{"compound": "2H-tungsten diselenide", "system": "lead on the tungsten site", "method": "HSE06 hybrid DFT", "shortest Pb–Se bond length, q = 0 [Å]": 2.69, "Pb displacement from the ideal lattice site, charge state 0 [Å]": 0.08, "shortest Pb–Se bond length, q = -1 [Å]": 2.68, "Pb displacement from the ideal lattice site, charge state -1 [Å]": 0.18, "shortest Pb–Se bond length, q = -2 [Å]": 2.68, "Pb displacement from the ideal lattice site, charge state -2 [Å]": 0.23}